Calculated properties

At the DFT (r2SCAN) level, C at the Σ13 (431)[-111] STGB in bcc W (one segregated atom for every 1.02 nm² of boundary) (remark: this method missed its lab check) shows a solute trapping energy at the most stable trap site relative to an interstitial site in bulk W, negative if trapped of -2.33 eV.